Calculated properties

Within r²SCAN+U and HSE06, orthorhombic GaMnYO₅ (space group Pbam) is found to have an electronic dielectric constant of 4.70, an ionic permittivity of 8.50, a real part of the refractive index of 2.17, an optical birefringence of 0.235, a sub-bandgap reflectance of 0.136 and an αe of 11.5 Å³ per formula unit.
orthorhombic MoO₃ (molybdic anhydride) (space group Cmcm) was studied in r2SCAN, where its electronic dielectric constant equals 5.08, its ionic permittivity equals 51.4, its real part of the refractive index equals 2.25, its optical birefringence equals 0.515, its sub-bandgap reflectance equals 0.148 and its αe equals 7.86 Å³ per formula unit. Experiment gives MoO3 (Pnma) an electronic permittivity of 5.31 and a refractive index of 2.3.